Calculated properties

Compound  Space group  Case  Functional  Result
Sr2AuO2Br  R-3m  -  BLYP  lowest zone-centre optic mode frequency (negative when imaginary) 47.44 cm^-1; direction-averaged optical dielectric constant 3.646; long-wavelength refractive index n_∞ averaged over polarisation directions 1.909; optical birefringence (extraordinary minus ordinary) 0.041
orthorhombic In3Ga2P4As  Imm2  -1% (001) biaxial strain  PBEsol  lowest zone-centre optic mode frequency (negative when imaginary) 48.01 cm^-1
monoclinic Ga2Al2P3Sb  C2  same cell size and shape as Ga2Al2As3Sb  HSE06  lowest zone-centre optic mode frequency (negative when imaginary) 101.6 cm^-1
rhombohedral Ga3Al3B2As8  R3m  -  PET-MAD-S 1.6 (machine-learned potential)  lowest zone-centre optic mode frequency (negative when imaginary) 36.18 cm^-1; direction-averaged lattice contribution to the thermal conductivity at 300 K 23.59 W/m·K; lattice thermal conductivity perpendicular to the c axis at 300 K 27.89 W/m·K; lattice thermal conductivity κ_L along c at 300 K 14.99 W/m·K; directionally averaged lattice thermal conductivity at 300 K without isotope scattering 23.89 W/m·K